TaNbW2B4 in No. 25 was studied in r²SCAN, where its field gradient Vzz (Ta) equals 3.03 ×10²¹ V/m², its field gradient's asymmetry (Ta) equals 0.49, its quadrupole coupling size (Ta) equals 233 MHz, its highest NQR line (Ta) equals 48.6 MHz, its field gradient Vzz (Nb) equals 1.00 ×10²¹ V/m² and its field gradient's asymmetry (Nb) equals 0.97.
Within r²SCAN, Ag6SF5 in No. 12 is found to have a field gradient Vzz (S) of 4.56 ×10²¹ V/m², a field gradient's asymmetry (S) of 0.68, a quadrupole coupling size (S) of 7.65 MHz and a highest NQR line (S) of 4.11 MHz.
Within r²SCAN, CaNb(BO3)2 in R-3 is found to have a field gradient Vzz (Ca) of -1.95 ×10²¹ V/m², a field gradient's asymmetry (Ca) of 0.45, a quadrupole coupling size (Ca) of 1.92 MHz, a highest NQR line (Ca) of 0.403 MHz, a field gradient Vzz (Nb) of 9.54 ×10²¹ V/m² and a field gradient's asymmetry (Nb) of 0.71.
Within r²SCAN, SrNi2GeAs in No. 107 is found to have a field gradient Vzz (Sr) of -1.71 ×10²¹ V/m², a field gradient's asymmetry (Sr) of 0.00, a quadrupole coupling size (Sr) of 12.6 MHz, a highest NQR line (Sr) of 2.10 MHz, a field gradient Vzz (Ni) of -1.17 ×10²¹ V/m² and a field gradient's asymmetry (Ni) of 0.64.
Within r²SCAN, Ba2HgZnO2Se2 in No. 156 is found to have a field gradient Vzz (Zn) of -8.28 ×10²¹ V/m², a field gradient's asymmetry (Zn) of 0.00, a quadrupole coupling size (Zn) of 24.4 MHz and a highest NQR line (Zn) of 7.33 MHz.
HfTiSnO6 in P42nm was studied in r²SCAN, where its field gradient Vzz (Hf) equals 17.5 ×10²¹ V/m², its field gradient's asymmetry (Hf) equals 0.28, its quadrupole coupling size (Hf) equals 1429 MHz, its highest NQR line (Hf) equals 304 MHz, its field gradient Vzz (Ti) equals 2.12 ×10²¹ V/m² and its field gradient's asymmetry (Ti) equals 0.69.
Within r²SCAN, Ca5Al2As6 in No. 55 is found to have a field gradient Vzz (Al) of 2.00 ×10²¹ V/m², a field gradient's asymmetry (Al) of 0.11, a quadrupole coupling size (Al) of 7.10 MHz and a highest NQR line (Al) of 2.13 MHz.
C6H10GdN3O11P2 in C2/c was studied in r2SCAN+rVV10, where its field gradient Vzz (Gd) equals 6.47 ×10²¹ V/m², its field gradient's asymmetry (Gd) equals 0.97, its quadrupole coupling size (Gd) equals 199 MHz, its highest NQR line (Gd) equals 114 MHz, its field gradient Vzz (P) equals 3.95 ×10²¹ V/m² and its field gradient's asymmetry (P) equals 0.25.
Ca2Co2SiC in No. 71 was studied in r²SCAN, where its field gradient Vzz (Ca) equals 2.65 ×10²¹ V/m², its field gradient's asymmetry (Ca) equals 0.91, its quadrupole coupling size (Ca) equals 2.62 MHz, its highest NQR line (Ca) equals 0.511 MHz, its field gradient Vzz (Co) equals -5.45 ×10²¹ V/m² and its field gradient's asymmetry (Co) equals 0.62.
Within r²SCAN, Y3Zr3TaN8 in R-3m is found to have a field gradient Vzz (Y) of -5.10 ×10²¹ V/m², a field gradient's asymmetry (Y) of 0.59, a field gradient Vzz (Zr) of 2.62 ×10²¹ V/m², a field gradient's asymmetry (Zr) of 0.54, a quadrupole coupling size (Zr) of 11.2 MHz and a highest NQR line (Zr) of 3.18 MHz.
Within r2SCAN+rVV10, C2H6CsF2Ga in C2/c is found to have a field gradient Vzz (Cs) of 9.33 ×10²¹ V/m², a field gradient's asymmetry (Cs) of 0.42, a quadrupole coupling size (Cs) of 0.774 MHz, a highest NQR line (Cs) of 0.163 MHz, a field gradient Vzz (Ga) of -20.0 ×10²¹ V/m² and a field gradient's asymmetry (Ga) of 0.49.
Within r²SCAN, HfFe2Si2 in No. 57 is found to have a field gradient Vzz (Hf) of 8.70 ×10²¹ V/m², a field gradient's asymmetry (Hf) of 0.29, a quadrupole coupling size (Hf) of 709 MHz and a highest NQR line (Hf) of 151 MHz.